Simulation summary

Formula & Symmetry & System & Method & Remark & Result \\
\hline
LaSb3O8 & #8 & - & HSE06@PBE & - & computed bandgap energy 2.59 eV \\
NbAlN2 & P-3m1 & -2.4% biaxial strain in the (0001) plane & PBEsol & doubtful & mean Fermi speed 4.518 10⁵ m/s \\